DFT results

We ran DFT (r2SCAN) on CdAuSn (space group P63/mmc) and found that its formation energy from the elements is 0.02 eV atom⁻¹. When GaAl2AsSb2 (space group Cm) is calculated with DFT-PBEsol, the orientationally averaged effective hole mass (harmonic average) is 0.142 m0, the G_VRH is 32.54 GPa, the Young's modulus E in the Hill approximation is 82.33 GPa, the VRH Poisson's ratio is 0.265 and the Vickers hardness HV from an empirical formula is 4.914 GPa. When In2AlAs3 (space group I-4m2) is calculated with DFT-PBEsol, the cell volume per atom is 26.3 Å^3/atom. When 2H-silver cobalt oxide (space group P63/mmc) is calculated with GLLB-SC, the calculated Eg (direct) is 1.762 eV.